Computed values

Q: What does r²SCAN+rVV10 give for a near-interface W vacancy in the amorphous Al2O3/monolayer WSe2 stack (depth 3.2 Å in the WSe2 monolayer from interface 2, 6 Se neighbours) (remark: one site in one model; one charge is only metastable; the same calculation in HSE06 missed its lab check)?
A: The (+1/0) charge transition level above the VBM of monolayer WSe2 is -0.27 eV.

Q: What does HSE06+D3(BJ) give for V_N+F near the h-BN/1L-WSe2 interface (1.9 Å into the h-BN from interface 1) (remark: one site in one model; includes a wider rearrangement of the stack; its depth differs with its charge; this method missed its lab check)?
A: The (+2/0) charge transition level above the VBM of monolayer WSe2 is 0.06 eV.